{"formula": "ZnMgCu7Ca3", "sg": "R-3m", "xc": "PBEsol", "average volume per atom [A^3/atom]": 16.5}
{"formula": "Ca2CdSbBi", "sg": "Cmc21", "xc": "LDA", "remark": "doubtful: it includes the strain energy of another functional's geometry", "E_form [eV/atom]": -0.81}